Calculated properties

With r²SCAN, we obtain for ScNbO₄ (No. 12) a slope of ω(P) for the highest-energy phonon of 5.1 cm-1/GPa, a Grüneisen parameter of the highest-frequency mode of 0.98, a minimum of −∂ln ωi/∂ln V over modes with ωi ≥ 50 cm-1 of -2.16 and a B of 166 GPa.